First-principles data

ZnSiN2 [I-42d] was studied in DD-RSH-CAM, where its computed band gap equals 5.4 eV.